Simulation summary

When HfNi2P2 (P-3m1, no. 164) (on the lattice of TaNi2P2) is calculated with r2SCAN, the ρ_0 × λ (∥ c) is 7.620 10⁻¹⁶ Ω m².